crystal & space group & system & measured & method & remark & result \\
\hline
orthorhombic plumbic oxide(010) & Pnnm & slab thickness = 12.5 Å & - & rev-vdW-DF2 & - & ionization energy 7.91 eV \\
M-type LuTaO4 & C2/c & Re substituting for Lu, 1 in 4 & - & HSE06 hybrid DFT & - & calculated largest spacing between adjacent energy levels near the Fermi level 2.458 eV; calculated ε(lowest unoccupied) − ε(highest occupied) 1.565 eV; net spin magnetisation per cell 2 Bohr magnetons \\
rhombohedral Pd$_4$Mo(10$\bar{1}$1) & R$\bar{3}$m & slab thickness = 4.7 Å & - & HSE03 & - & E$_{vac}$ − E$_F$ 4.78 eV \\
tetragonal Pt$_6$IrFe & I4/mmm & - & - & HISS & - & electronic density of states near the Fermi level (within about 0.2 eV) 0.376 states/eV per atom; degree of spin polarisation around E$_F$ 7.04 %; highest spin moment of any atom 3.881 Bohr magnetons \\
Cd2Zn3Se2Te3 & Cm & (010) surface, 4.3 Å film & - & HSE06 hybrid DFT & - & calculated smallest direct gap 2.991 eV \\
tetragonal CoIrW$_2$ & P4/mmm & - & - & r2SCAN meta-GGA & - & cell length a 3.810 Å; c-axis lattice parameter 3.841 Å \\
HfCrAl4 & Pmma & neutral Cr vacancy, 24-atom cell, from the pure elements & - & MACE-MPA-0 (machine-learned potential) & - & E$_f$ -0.40 eV \\
triclinic In$_4$Au$_4$Te$_3$Se$_5$ & P1 & - & - & DFT (PBEsol) & - & electron band mass 0.31 m₀ \\
Bi$_4$AlGa$_3$O$_{12}$ & P2 & - & - & mBEEF & doubtful: it includes the strain energy of another functional's geometry & energy of mixing ΔE$_{mix}$ (reference states: BiGaO$_3$ and BiAlO$_3$, both in space group Pcca) 1.763 meV atom⁻¹ \\
trigonal dititanium nitride(10$\bar{1}$1) & P$\bar{3}$1m & slab thickness = 12.9 Å & - & r2SCAN meta-GGA & - & average nearest-neighbor distance ⟨d$_{NN}$⟩ 2.041 Å; film thickness t from the outermost nuclear positions 12.10 Å; minimum distance between any two atoms 1.946 Å \\
ordered LaSe₀.₅S₀.₅Te₂ & #6 & - & - & rev-vdW-DF2 & - & average volume per atom 29.1 Å^3/atom \\
rock salt cadmium monosulfide & - & - & CdS (hexagonal (greenockite)): band gap 2.42 eV (direct) & r2SCAN meta-GGA & - & calculated largest spacing between adjacent energy levels near the Fermi level 0.751 eV; calculated ε(lowest unoccupied) − ε(highest occupied) 0.751 eV \\
cubic RuTaLiSi & F$\bar{4}$3m & - & - & vdW-DF-cx & doubtful: it includes the strain energy of another functional's geometry & enthalpy of formation -0.47 eV per atom \\
tetragonal Ru$_3$WTi$_4$(110) & P4/mmm & slab thickness = 10.8 Å & - & SG4 & doubtful: it includes the strain energy of another functional's geometry & surface energy σ 2.96 J m-2 \\
PbSnS2 & C2/m & (010) surface, 16.4 Å film & - & HISS+SOC & doubtful: the cells may differ in a second way, such as a distortion that only some of them made, so their differences needn't come from the stated change & CBM depth below vacuum 3.76 eV \\
Nb6NiCu & I4/mmm & (100) surface, 9.3 Å film & - & HSE06 hybrid DFT & - & calculated band gap 0.00 eV \\
hexagonal GaZnTi & P6$_3$/mmc & - & - & r2SCAN meta-GGA & - & average volume per atom 15.1 Å^3/atom \\
rhombohedral CoFe$_4$Ge$_2$ & R$\bar{3}$m & neutral vacant Ge site (VGe), pure-element reservoirs, 28-atom supercell & - & DFT (PBEsol) & - & E$_f$ 1.92 eV \\
ScSb3Se4Te2 & Cm & sheet, 1 layer & - & r2SCAN+D3(BJ) & doubtful & ionization energy 5.81 eV \\
bismuth selenide bromide & - & 2D slab & - & HSE06 hybrid DFT & - & calculated largest spacing between adjacent energy levels near the Fermi level 2.260 eV; calculated ε(lowest unoccupied) − ε(highest occupied) 2.260 eV \\
monoclinic ordered Cd$_{0.2}$Zn$_{0.8}$Te & Cm & neutral vacant Zn site (VZn) (site 4 of 4), 30-atom host supercell & - & r2SCAN meta-GGA & doubtful: the moment doesn't fit the electron count, so bands are partly filled on this k-mesh & net spin magnetisation per cell 0.731 Bohr magnetons; highest spin moment of any atom 0.073 Bohr magnetons \\
rock-salt TaC & Fm-3m & - & - & DFT (PBEsol) & - & electronic density of states near the Fermi level (within about 0.4 eV) 0.309 states/eV per atom \\
LaAgCuGe2 & I-4m2 & (100) surface, 6.4 Å film & - & DFT (PBEsol) & - & surface energy σ 1.37 J m-2 \\
hexagonal ZnTi$_2$N & P6$_3$/mmc & Mo at the Ti position (MoTi), 1 of 16 replaced & - & BEEF-vdW & doubtful: it includes the strain energy of another functional's geometry & substitution energy E$_{sub}$ 1.55 eV \\